DFT results

1. Ir, Ta–vacancy defect pair (Ta_Ir–V_Ir), in the lowest form on its migration path: RPBE (remark: a rival form or path lies close; the same calculation in PBEsol missed its lab check) P_min, lowest principal value of the elastic dipole tensor P_ij (P > 0 for expansion) -7.6 eV, middle principal value of the elastic dipole tensor P_ij (positive = expands the crystal) -4.2 eV, largest principal value of the elastic dipole tensor (positive for lattice expansion) -3.8 eV
2. HfO2 [Pca21], Mg on Hf's site next to Si on Hf's site, in its lowest form at each charge: r2SCAN (remark: not checked against measurements) lowest principal value of the force dipole tensor at defect charge q = -2, Fermi level at the top of the valence band (positive when it dilates the crystal) -10.2 eV, elastic dipole tensor, middle principal component, q = -2, E_F at VBM, positive if the defect expands the lattice -4.5 eV, largest principal elastic dipole component, q = -2, Fermi level referenced to and set at the VBM (positive sign for lattice dilation) 6.0 eV
3. 4H-SiC [P63mc], P on C's site, in its lowest form at each charge: DD-r2SCAN (remark: not checked against measurements) lowest principal value of the force dipole tensor at defect charge q = +1, Fermi level at the top of the valence band (positive when it dilates the crystal) 14.1 eV, elastic dipole tensor, middle principal component, q = +1, E_F at VBM, positive if the defect expands the lattice 18.4 eV, largest principal elastic dipole component, q = +1, Fermi level referenced to and set at the VBM (positive sign for lattice dilation) 18.4 eV
4. wurtzite AlN [P63mc], Zr on Al's site next to a vacancy of Al, in the lowest form on its migration path: r2SCAN (remark: a rival form or path lies close; not checked against measurements) lowest principal value of the force dipole tensor at defect charge q = -2, Fermi level at the top of the valence band (positive when it dilates the crystal) -11.6 eV, elastic dipole tensor, middle principal component, q = -2, E_F at VBM, positive if the defect expands the lattice 28.0 eV, largest principal elastic dipole component, q = -2, Fermi level referenced to and set at the VBM (positive sign for lattice dilation) 30.6 eV
5. α-Al₂O₃, interstitial Br, in the lowest form on its migration path: PBEsol (remark: a rival form or path lies close; not checked against measurements) lowest principal value of the force dipole tensor at defect charge q = +1, Fermi level at the top of the valence band (positive when it dilates the crystal) 26.4 eV, elastic dipole tensor, middle principal component, q = +1, E_F at VBM, positive if the defect expands the lattice 41.6 eV, largest principal elastic dipole component, q = +1, Fermi level referenced to and set at the VBM (positive sign for lattice dilation) 48.1 eV
6. monoclinic ZrO2 [P21/c], Ti on Zr's site, in its lowest form at each charge: HSE06 (remark: the supercell may bias an open shell's anisotropy; not checked against measurements) lowest principal value of the force dipole tensor at defect charge q = -2, Fermi level at the top of the valence band (positive when it dilates the crystal) -2.7 eV, elastic dipole tensor, middle principal component, q = -2, E_F at VBM, positive if the defect expands the lattice 0.6 eV, largest principal elastic dipole component, q = -2, Fermi level referenced to and set at the VBM (positive sign for lattice dilation) 8.2 eV
7. L12 Al3Sc [Pm-3m], Cu on Al's site: r2SCAN (remark: not checked against measurements) P_min, lowest principal value of the elastic dipole tensor P_ij (P > 0 for expansion) -3.0 eV, middle principal value of the elastic dipole tensor P_ij (positive = expands the crystal) -1.7 eV, largest principal value of the elastic dipole tensor (positive for lattice expansion) -1.7 eV
8. InGaZnO₄ [No. 10], Sn–Zn defect pair (Sn_Ga–Zn_Ga), with its cations ordered, in its lowest form at each charge: DD-r2SCAN (remark: the supercell may bias an open shell's anisotropy; not checked against measurements) lowest principal value of the force dipole tensor at defect charge q = +1, Fermi level at the top of the valence band (positive when it dilates the crystal) 12.8 eV, elastic dipole tensor, middle principal component, q = +1, E_F at VBM, positive if the defect expands the lattice 14.0 eV, largest principal elastic dipole component, q = +1, Fermi level referenced to and set at the VBM (positive sign for lattice dilation) 18.2 eV
9. Si, interstitial Cl, in its lowest form at each charge: r2SCAN minimum principal component of the elastic dipole tensor for q = 0 (positive = expansive) 5.0 eV, middle principal value of the elastic dipole tensor P_ij at q = 0 (positive = expands the crystal) 6.9 eV, highest principal component of the elastic dipole tensor, P_max (charge state 0, positive for expansion of the host) 21.9 eV
10. rutile SnO2 [P42/mnm], Ga on Sn's site, in its lowest form at each charge: HSE06 (remark: the supercell may bias an open shell's anisotropy; not checked against measurements) lowest principal value of the force dipole tensor at defect charge q = +1, Fermi level at the top of the valence band (positive when it dilates the crystal) -11.6 eV, elastic dipole tensor, middle principal component, q = +1, E_F at VBM, positive if the defect expands the lattice -3.5 eV, largest principal elastic dipole component, q = +1, Fermi level referenced to and set at the VBM (positive sign for lattice dilation) 8.0 eV
11. bixbyite In2O3 [Ia-3], interstitial Ca, in the lowest form on its migration path: r2SCAN (remark: not checked against measurements) lowest principal value of the force dipole tensor at defect charge q = +2, Fermi level at the top of the valence band (positive when it dilates the crystal) 16.9 eV, elastic dipole tensor, middle principal component, q = +2, E_F at VBM, positive if the defect expands the lattice 16.9 eV, largest principal elastic dipole component, q = +2, Fermi level referenced to and set at the VBM (positive sign for lattice dilation) 17.5 eV
12. monoclinic Ga₂O₃, H–O defect pair (Hᵢ–Oᵢ), in its lowest form at each charge: DD-r2SCAN (remark: the pair may not be bound; the supercell may bias an open shell's anisotropy; not checked against measurements) lowest principal value of the force dipole tensor at defect charge q = +2, Fermi level at the top of the valence band (positive when it dilates the crystal) 10.0 eV, elastic dipole tensor, middle principal component, q = +2, E_F at VBM, positive if the defect expands the lattice 14.4 eV, largest principal elastic dipole component, q = +2, Fermi level referenced to and set at the VBM (positive sign for lattice dilation) 20.0 eV
13. A-La₂O₃, Ti dopant on a La site, in its lowest form at each charge: HSE06 (remark: the supercell may bias an open shell's anisotropy; not checked against measurements) lowest principal value of the force dipole tensor at defect charge q = +2, Fermi level at the top of the valence band (positive when it dilates the crystal) -5.2 eV, elastic dipole tensor, middle principal component, q = +2, E_F at VBM, positive if the defect expands the lattice -3.4 eV, largest principal elastic dipole component, q = +2, Fermi level referenced to and set at the VBM (positive sign for lattice dilation) 5.5 eV
14. C54 TiSi₂, Rh dopant on a Ti site: PBEsol (remark: not checked against measurements) P_min, lowest principal value of the elastic dipole tensor P_ij (P > 0 for expansion) -5.4 eV, middle principal value of the elastic dipole tensor P_ij (positive = expands the crystal) -3.6 eV, largest principal value of the elastic dipole tensor (positive for lattice expansion) -2.7 eV
15. β-Si₃N₄, N-on-Si antisite, in its lowest form at each charge: DD-r2SCAN (remark: not checked against measurements) lowest principal value of the force dipole tensor at defect charge q = -1, Fermi level at the top of the valence band (positive when it dilates the crystal) -7.1 eV, elastic dipole tensor, middle principal component, q = -1, E_F at VBM, positive if the defect expands the lattice 7.9 eV, largest principal elastic dipole component, q = -1, Fermi level referenced to and set at the VBM (positive sign for lattice dilation) 8.3 eV
16. α-quartz SiO₂, As dopant on an O site, in its lowest form at each charge: r2SCAN (remark: the spin is unsure; not checked against measurements) lowest principal value of the force dipole tensor at defect charge q = +1, Fermi level at the top of the valence band (positive when it dilates the crystal) -2.2 eV, elastic dipole tensor, middle principal component, q = +1, E_F at VBM, positive if the defect expands the lattice 5.9 eV, largest principal elastic dipole component, q = +1, Fermi level referenced to and set at the VBM (positive sign for lattice dilation) 11.8 eV
17. ZnO, N–N defect pair (N_O–N_O), in its lowest form at each charge: HSEsol (remark: the pair may not be bound; not checked against measurements) lowest principal value of the force dipole tensor at defect charge q = -2, Fermi level at the top of the valence band (positive when it dilates the crystal) 1.2 eV, elastic dipole tensor, middle principal component, q = -2, E_F at VBM, positive if the defect expands the lattice 2.1 eV, largest principal elastic dipole component, q = -2, Fermi level referenced to and set at the VBM (positive sign for lattice dilation) 2.7 eV
18. Cu [Fm-3m], Au on Cu's site next to a vacancy of Cu, in the lowest form on its migration path: r2SCAN (remark: a rival form or path lies close; the same calculation in PBEsol missed its lab check) P_min, lowest principal value of the elastic dipole tensor P_ij (P > 0 for expansion) 1.6 eV, middle principal value of the elastic dipole tensor P_ij (positive = expands the crystal) 3.2 eV, largest principal value of the elastic dipole tensor (positive for lattice expansion) 3.5 eV
19. cubic Y₂O₃, N dopant on an O site, in its lowest form at each charge: HSE06 (remark: not checked against measurements) lowest principal value of the force dipole tensor at defect charge q = -1, Fermi level at the top of the valence band (positive when it dilates the crystal) 2.8 eV, elastic dipole tensor, middle principal component, q = -1, E_F at VBM, positive if the defect expands the lattice 3.2 eV, largest principal elastic dipole component, q = -1, Fermi level referenced to and set at the VBM (positive sign for lattice dilation) 5.3 eV
20. cuprite (Cu₂O), Mg dopant on a Cu site, in its lowest form at each charge: HSE06 (remark: the supercell may bias an open shell's anisotropy; not checked against measurements) minimum principal component of the elastic dipole tensor for q = 0 (positive = expansive) -6.8 eV, middle principal value of the elastic dipole tensor P_ij at q = 0 (positive = expands the crystal) -6.1 eV, highest principal component of the elastic dipole tensor, P_max (charge state 0, positive for expansion of the host) -3.8 eV
21. diamond-cubic Ge [Fd-3m], interstitial Cl, in the lowest form on its migration path: r2SCAN (remark: a rival form or path lies close; this method missed its lab check) lowest principal value of the force dipole tensor at defect charge q = +1, Fermi level at the top of the valence band (positive when it dilates the crystal) 5.9 eV, elastic dipole tensor, middle principal component, q = +1, E_F at VBM, positive if the defect expands the lattice 7.0 eV, largest principal elastic dipole component, q = +1, Fermi level referenced to and set at the VBM (positive sign for lattice dilation) 25.3 eV
22. HfZrO₄ [No. 7], C–Si defect pair (C_O–Si_Hf), an ordered alloy, in its lowest form at each charge: HSE06 (remark: not checked against measurements) lowest principal value of the force dipole tensor at defect charge q = +2, Fermi level at the top of the valence band (positive when it dilates the crystal) -12.2 eV, elastic dipole tensor, middle principal component, q = +2, E_F at VBM, positive if the defect expands the lattice -0.3 eV, largest principal elastic dipole component, q = +2, Fermi level referenced to and set at the VBM (positive sign for lattice dilation) 3.4 eV
23. GaN, Ta dopant on a Ga site, in its lowest form at each charge: HSEsol (remark: not checked against measurements) lowest principal value of the force dipole tensor at defect charge q = +1, Fermi level at the top of the valence band (positive when it dilates the crystal) 2.5 eV, elastic dipole tensor, middle principal component, q = +1, E_F at VBM, positive if the defect expands the lattice 8.8 eV, largest principal elastic dipole component, q = +1, Fermi level referenced to and set at the VBM (positive sign for lattice dilation) 11.8 eV
24. zinc blende SiGe [No. 216], P–H defect pair (P_Si–Hᵢ), an ordered alloy, in its lowest form at each charge: r2SCAN (remark: not checked against measurements) minimum principal component of the elastic dipole tensor for q = 0 (positive = expansive) 0.2 eV, middle principal value of the elastic dipole tensor P_ij at q = 0 (positive = expands the crystal) 0.2 eV, highest principal component of the elastic dipole tensor, P_max (charge state 0, positive for expansion of the host) 2.6 eV
25. alpha-quartz GeO2 [P3121], F on O's site, in its lowest form at each charge: HSE06 (remark: not checked against measurements) lowest principal value of the force dipole tensor at defect charge q = +1, Fermi level at the top of the valence band (positive when it dilates the crystal) -1.8 eV, elastic dipole tensor, middle principal component, q = +1, E_F at VBM, positive if the defect expands the lattice -0.3 eV, largest principal elastic dipole component, q = +1, Fermi level referenced to and set at the VBM (positive sign for lattice dilation) 1.6 eV
26. BN [No. 216], C–H defect pair (C_B–Hᵢ), in its lowest form at each charge: r2SCAN (remark: not checked against measurements) lowest principal value of the force dipole tensor at defect charge q = -2, Fermi level at the top of the valence band (positive when it dilates the crystal) 6.7 eV, elastic dipole tensor, middle principal component, q = -2, E_F at VBM, positive if the defect expands the lattice 26.1 eV, largest principal elastic dipole component, q = -2, Fermi level referenced to and set at the VBM (positive sign for lattice dilation) 47.2 eV
27. khatyrkite (CuAl₂), Re dopant on a Cu site: PBEsol (remark: not checked against measurements) P_min, lowest principal value of the elastic dipole tensor P_ij (P > 0 for expansion) 3.4 eV, middle principal value of the elastic dipole tensor P_ij (positive = expands the crystal) 4.9 eV, largest principal value of the elastic dipole tensor (positive for lattice expansion) 4.9 eV
28. diamond (C), N–N defect pair (N_C–N_C), in its lowest form at each charge: HSE06 minimum principal component of the elastic dipole tensor for q = 0 (positive = expansive) -8.3 eV, middle principal value of the elastic dipole tensor P_ij at q = 0 (positive = expands the crystal) -8.3 eV, highest principal component of the elastic dipole tensor, P_max (charge state 0, positive for expansion of the host) 28.3 eV
29. GaP, interstitial Si, in the lowest form on its migration path: PBEsol (remark: a rival form or path lies close; not checked against measurements) minimum principal component of the elastic dipole tensor for q = 0 (positive = expansive) 4.9 eV, middle principal value of the elastic dipole tensor P_ij at q = 0 (positive = expands the crystal) 10.6 eV, highest principal component of the elastic dipole tensor, P_max (charge state 0, positive for expansion of the host) 20.0 eV
30. MgO [Fm-3m], interstitial Ge, in the lowest form on its migration path: PBEsol (remark: not checked against measurements) minimum principal component of the elastic dipole tensor for q = 0 (positive = expansive) 31.6 eV, middle principal value of the elastic dipole tensor P_ij at q = 0 (positive = expands the crystal) 31.6 eV, highest principal component of the elastic dipole tensor, P_max (charge state 0, positive for expansion of the host) 46.0 eV
31. zinc-blende AlAs [F-43m], vacancy of As next to interstitial H, in its lowest form at each charge: r2SCAN (remark: not checked against measurements) minimum principal component of the elastic dipole tensor for q = 0 (positive = expansive) -12.8 eV, middle principal value of the elastic dipole tensor P_ij at q = 0 (positive = expands the crystal) -11.0 eV, highest principal component of the elastic dipole tensor, P_max (charge state 0, positive for expansion of the host) 0.3 eV